Simulation summary

Q: What does HSE06 give for Tl2SbF5 in Cmcm, no. 63?
A: The theoretical band gap is 4.52 eV.

Task: estimate the PBE result for BaZn(SeO3)2 in P-1, no. 2.
Answer: magnetic moment per atom 0.00 μB/atom

Q: What does PET-MAD, anharmonic (SCPH), static frequency at 300 K (on a structure that the potential relaxed and DFT didn't) give for NaPaO3 in Im-3, no. 204 (temperature: 300)?
A: The static SCPH frequency of the lowest zone-center optical mode at room temperature using an MLIP is 78 1/cm.

Task: estimate the HSE06 result for LiLuOF2 in P4/nmm.
Answer: theoretical band gap 6.45 eV

Task: estimate the PBE result for CoHf2O5 in Cmcm, no. 63.
Answer: max. atomic moment 2.42 Bohr magnetons, saturation magnetisation μ_0M_s 0.00 T and FM stabilisation energy against the most favourable competing order -23 meV per magnetic atom

Q: What does r²SCAN give for RbZnBi in P6_3/mmc, no. 194?
A: The theoretical band gap is 0.00 eV.

Task: estimate the r²SCAN result for LaPtIn2 in Cmcm.
Answer: volumetric mass density 9.38 g/cm³, decomposition energy (negative if stable) 33 meV atom⁻¹, cohesive energy 4.47 eV per atom and density of states at the Fermi energy 0.55 per eV per atom

Task: estimate the PBE result for chalcopyrite CuGaTe2.
Answer: mean atomic volume 28.3 Å³/atom

Task: estimate the r²SCAN result for PaB2 in P6/mmm (no spin).
Answer: enthalpy of formation -0.69 eV per atom

Q: What does Slack's formula on r2SCAN's elastic constants give for Ba2LaAl2NbO9 in P-3m1, no. 164?
A: The lattice thermal conductivity estimated with the Slack equation at room temperature is 16.5 W/m-K.

Task: estimate the r²SCAN result for K4Cu2Sb3Te8 in R-3m, no. 166.
Answer: mean atomic volume 33.1 Å³/atom

Q: What does HSEsol give for LiGaSiS4 in I-4, no. 82?
A: The theoretical band gap is 4.06 eV.
In the lab, LiGaSiS4 (monoclinic) shows a band gap of 4.11 eV (single crystal).

Task: estimate the r2SCAN+rVV10 result for Sr2CoH5 in I4mm, no. 107.
Answer: mean atomic volume 12.6 Å³/atom

Q: What does PBE give for La3B2N4 in Immm, no. 71?
A: The enthalpy of formation is -1.31 eV per atom.

Q: What does r²SCAN give for Ca2CoAlO5 in P1?
A: The volumetric mass density is 3.91 g/cm³ and the cohesive energy is 5.68 eV per atom.

Q: What does HSEsol give for PdTeCl in Pmmn?
A: The theoretical band gap is 1.07 eV.